Simulation summary

1. ZnO (P63mc), wurtzite structure, under a constant hydrostatic tension of 2 GPa, in shear on (0001) along [1-100], other stresses relaxed, stress and strain counted from the hydrostatic state: r²SCAN d(Zn–O) of the most stretched bond at shear strain γ = 17.5% 2.004 Å, d(Zn–O) of the most stretched bond at shear strain γ = 21% 2.013 Å, d(Zn–O) of the most stretched bond at shear strain γ = 24.5% 2.022 Å, d(Zn–O) of the most stretched bond at shear strain γ = 28% 2.036 Å, d(Zn–O) of the most stretched bond at shear strain γ = 31.5% 2.057 Å, d(Zn–O) of the most stretched bond at shear strain γ = 33.3% 2.073 Å